Simulation summary

formula  space group  system  theory  remark  conduction-band effective mass [m_e]
Ti3Si5C8  P3m1  -  SCAN  doubtful: the smearing may have much effect on the result  1.19
Cd3Mg2SSe4  R3m  -  DFT-r2SCAN  -  0.17
Na2Zn2AsP  P-4m2  -  TPSS  doubtful: the gap is so narrow that the bands may be inverted  0.03
Y2ScAlN4  I-4m2  -  AM05  -  0.23
Zn2SnGeO6  R3  -  vdW-DF  -  0.17
Ba2CdB2O6  R-3m  -  r2SCAN+rVV10  -  0.43
CrInO4  P-3m1  constrained to the MoInO4 lattice  DFT-r2SCAN  doubtful  3.25
Lu4Sn3PbO14  R-3m  -  DFT-r2SCAN  -  0.38
Mg2Cd2HgTe5  Cm  (001) biaxial strain, ε = +1%  DFT-r2SCAN  -  0.13
PbBeZn2Te4  P3m1  -  HLE17  -  0.95
C16H4F6P2O2  P-1  -  HSE06+D3(BJ)  -  3.45
SnGe3Se3Te  Pm  +2.25% shear strain between [010] and [100]  DFT (LDA)  doubtful: the gap is so narrow that the bands may be inverted  0.15
KCNS  Pbcm  -  DFT (LDA)  -  0.79
TlAuS2  Cmcm  -  DFT-r2SCAN  -  0.40
Cs2SiH6  Fm-3m  +2% uniaxial strain along [001], other dimensions held  DFT-PBEsol  -  0.43
H5NCl2  Imm2  shear strain of +3.6% between the [010] and [001] directions  rev-vdW-DF2  -  0.46